First-principles data

Formula, Case, Functional, Remark, "Standard deviation of the complete electron paramagnetic resonance line shape from hyperfine coupling to indium, gallium and hydrogen nuclei [mT]", "Overall ESR hyperfine broadening from In, Ga and H nuclei (standard deviation σ, single dominant nucleus excluded) [mT]", Normalized participation ratio of the spin density (~170-atom cell)
reduced-density amorphous InGaZnO₄ (ρ = 5.24 g cm⁻³), "O vacancy (charge +1; the missing O was bonded to 1 Ga and 2 Zn; nearest metals Ga at 1.9 Å, Zn at 2.3 Å, Zn at 2.3 Å, Zn at 3.1 Å and In at 3.7 Å)", HSE06 on r2SCAN geometries, not checked against measurements; a learned potential made the glass; this form is never the stable one in HSE06, 115.3, 16.7, 0.024